{"formula": "cubic WTa", "sg": "Fd3̄m", "case": "neutral vacant W site, W-rich", "xc": "r2SCAN", "defect formation energy (no ionic relaxation) [eV]": 4.84, "change in total magnetic moment [μB]": 0.0}
{"formula": "LiNbO3-type zinc metagermanate", "case": "vacant O site", "xc": "r2SCAN with HSE06 band edges", "remark": "further charges may be stable", "E(2+/0) - E_VBM [eV]": 2.73, "E_CBM - E(2+/0) [eV]": 0.94}
{"formula": "orthorhombic Al₄GaP₅", "sg": "Imm2", "case": "H at an interstitial site, in the growth that favours it most", "xc": "r2SCAN with HSE06 band edges", "formation energy E_f of the defect with charge +1 for a Fermi level at the top of the valence band [eV]": 0.88, "formation energy E_f of the defect with charge 0 for a Fermi level at the top of the valence band [eV]": 2.86, "formation energy E_f of the defect with charge -1 for a Fermi level at the top of the valence band [eV]": 3.52}
{"formula": "W3Se4S2", "sg": "P-6m2", "case": "Se on W's site, site 2h at 1/3 2/3 0.32, in the growth that favours it most", "xc": "r2SCAN+rVV10 with HSE06 band edges", "remark": "further charges may be stable; The perfect crystal gains by a distortion that a defect or a carrier set off in another calculation, so it is probably unstable at 0 K, and these numbers are for the undistorted form", "formation energy E_f of the defect with charge 0 for a Fermi level at the top of the valence band [eV]": 3.42, "formation energy E_f of the defect with charge -1 for a Fermi level at the top of the valence band [eV]": 4.42, "formation energy E_f of the defect with charge -2 for a Fermi level at the top of the valence band [eV]": 5.61}
{"formula": "rutile tin dioxide", "case": "defect pair of an Al dopant on a Sn site and a Zn dopant on a Sn site", "xc": "HSE06", "remark": "the host may rearrange around Al_Sn–Zn_Sn(0)", "total magnetic moment in charge state 0 [μB]": 1}
{"formula": "tetragonal Hf₂ON₂", "sg": "I4/mmm", "xc": "r2SCAN", "d_NN(Hf–O) [Å]": 1.94, "d_NN(Hf–N) [Å]": 2.14}
{"formula": "beta-Si3N4", "sg": "P63/m", "case": "C on Si's site next to O on N's site", "xc": "HSE06", "total magnetic moment in charge state +1 [μB]": 0, "total magnetic moment in charge state 0 [μB]": 1, "total magnetic moment in charge state -1 [μB]": 0, "total magnetic moment in charge state -2 [μB]": 1}
{"formula": "orthorhombic Cd₂HgTe₂Se", "sg": "Cmc2₁", "case": "antisite Hg on the Cd sublattice, in the growth that favours it most", "xc": "r2SCAN+rVV10 with HSE06 band edges", "defect formation enthalpy with the Fermi energy at midgap [eV]": 0.08}